Computed values

crystal, symmetry, system, method, remark, result
orthorhombic GdYGe2, Amm2, "(010) face, thickness t = 4.3 Å", DFT (PBEsol), doubtful, density of states within about 0.2 eV of the Fermi energy 0.836 states/eV per atom; degree of spin polarisation around E_F -16.99 %
Mo, Im-3m, "(001) surface, 11.0 Å film", DFT (LDA), -, density of states within about 0.2 eV of the Fermi energy 0.973 states/eV per atom
IrCo2Ni, -, "(100) surface slab, t_film ≈ 10 Å, surface ∥ parent {100}_tet, Pt replacing the outermost Co", DFT (PBE), -, density of states within about 0.2 eV of the Fermi energy 1.379 states/eV per atom; degree of spin polarisation around E_F -33.99 %; maximum local spin moment 1.820 Bohr magnetons
L12 MnNi3, -, "(111) face, thickness t = 6.2 Å", DFT (LDA), -, density of states within about 0.2 eV of the Fermi energy 1.243 states/eV per atom; degree of spin polarisation around E_F -47.08 %; maximum local spin moment 3.949 Bohr magnetons
Li2F, P-3m1, "(11-20) surface, 7.2 Å film", DFT (LDA), -, density of states within about 0.2 eV of the Fermi energy 0.197 states/eV per atom
trigonal Ge6SiC, P3m1, "(11-20) face, thickness t = 9.6 Å", DFT (PBE), -, density of states within about 0.2 eV of the Fermi energy 0.213 states/eV per atom
Rh, -, "(110) film, about 13 Å thick", revPBE, -, density of states within about 0.2 eV of the Fermi energy 1.488 states/eV per atom
titanium hydride, -, "(110) surface slab, roughly 8 Å in thickness, outermost Ti sites occupied by Lu", revPBE, -, density of states within about 0.2 eV of the Fermi energy 0.441 states/eV per atom
tetragonal CoNiSi4, P4/mmm, "(101) face, thickness t = 12.3 Å", WC, -, density of states within about 0.2 eV of the Fermi energy 0.260 states/eV per atom
tetragonal RhCuAl4, I422, "(100) face, thickness t = 12.0 Å", DFT (PBEsol), -, density of states within about 0.2 eV of the Fermi energy 0.432 states/eV per atom
monoclinic Nb6C5, -, "(110) face, thickness t = 4.5 Å", BLYP, -, density of states within about 0.2 eV of the Fermi energy 0.746 states/eV per atom
hcp nickel, P63/mmc, "(10-10) face, thickness t = 4.2 Å", DFT (PBEsol), -, density of states within about 0.2 eV of the Fermi energy 2.032 states/eV per atom; degree of spin polarisation around E_F -81.92 %; maximum local spin moment 0.698 Bohr magnetons
HfZrTiN3, Imm2, "(010) surface, 6.7 Å film", r2SCAN+SOC, -, density of states within about 0.2 eV of the Fermi energy 0.365 states/eV per atom
rock-salt hafnium nitride, Fm-3m, "(001) face, thickness t = 13.5 Å", RPBE, -, density of states within about 0.2 eV of the Fermi energy 0.266 states/eV per atom
HfTa2C3, -, "(001) film, about 10 Å thick ({110} on the underlying cubic axes), with Al for the outermost Ta", DFT (PBE), -, density of states within about 0.2 eV of the Fermi energy 0.543 states/eV per atom
GeSiCSn, P3m1, -, DFT (PBE), -, density of states within about 0.2 eV of the Fermi energy 0.064 states/eV per atom